Computed values

Calculations on InNi2CoSb (space group P-6m2, no. 187) with SevenNet-0 (machine-learned potential) yield a frequency of the lowest Γ-point optical mode (negative values denote imaginary frequencies) of 73.62 cm⁻¹.